We ran r2SCAN shifted to the HSE06 gap on Cs3ReF8 (cesium rhenium fluoride) in No. 186 and found that its index of refraction at 589 nm for light polarized perpendicular to the c-axis is 1.56 and its n_c(589 nm) is 1.57. When Ba6Te3SI2 in C2/m is calculated with r2SCAN+rVV10, the N(E_F) including spin-orbit coupling is 0.36 per eV per atom. When the Ca-Ni-Zn compound Ca2Ni3Zn in No. 194 is calculated with r2SCAN meta-GGA, the unscreened intraband plasma energy is 3.00 eV, the minimum Drude plasma frequency over polarization directions is 2.83 eV, the energy of the lowest-lying plasmon is 11.39 eV, the plasmonic figure of merit −ε′/ε″ at 633 nm is 0.36, the absorptance averaged over the solar spectrum in the opaque limit is 38 % and the T_vis of a 10 nm film is 30 %. When Ag4Te2S in No. 12 is calculated with r2SCAN meta-GGA, the electronic density of states at the Fermi level N(E_F) is 0.16 per eV per atom. We ran r2SCAN meta-GGA on Na2ZnGeS4 in I-4 and found that its elastic stiffness C16 is -1.8 GPa. We ran r2SCAN+U on Na2NpSnO6 (sodium neptunium tin oxide) in No. 14 and found that its volume per atom is 12.7 Å³ per atom. When C2H8AgClN2O4 in No. 14 is calculated with r2SCAN+rVV10, the B/G ratio is 2.35, the P-wave velocity V_P is 3.61 km s⁻¹, the sound velocity v_T (shear mode) is 1.88 km s⁻¹, the Debye velocity is 2.10 km s⁻¹, the Debye characteristic temperature is 300 K and the κ_min is 0.94 W/(m K). We ran r2SCAN meta-GGA on La2Rh4PdAs3 (lanthanum rhodium palladium arsenide) in No. 115 and found that its density is 9.13 g/cm³. When Tl3Ce2NpSe6 (thallium cerium neptunium selenide) in No. 12 is calculated with r2SCAN+rVV10, the net spin moment is 0.50 Bohr magnetons per atom. When ZrNH3F4 in No. 2 is calculated with r2SCAN+rVV10, the enthalpy of formation is -2.48 eV per atom. When Ba4Fe3Se10 (barium iron selenide) in No. 14 is calculated with r2SCAN+rVV10, the average electron effective mass is 6.50 m_e. When HfZrO4 in P4/nbm is calculated with GW (G₀W₀@r2SCAN), the theoretical direct band gap is 5.96 eV, the VBM quasiparticle weight Z is 0.78, the quasiparticle residue at the bottom of the conduction band is 0.82, the theoretical band gap including spin-orbit coupling is 5.87 eV and the theoretical E_g^dir (with SOC) is 5.94 eV.